- marokite (Mn₂CaO₄): r²SCAN+U theoretical band gap E_g 2.26 eV
- PBrCl8 in Cm: r²SCAN+rVV10 theoretical band gap E_g 2.21 eV